Within HSE06, an interstitial water molecule (undissociated or as an OH pair) in a-InGaZnO4 (at a site beside a void where it rests at charge 0 as two hydroxyls, with O bonded to In at 2.15 Å, In at 2.25 Å, Ga at 2.27 Å, and O bonded to Zn at 2.05 Å, Zn at 2.12 Å, In at 2.38 Å) (remark: a learned potential made the glass; not checked against measurements, and a related check on crystals missed; one site in one model) is found to have an energy as two hydroxyls less that as the whole molecule of -0.18 eV.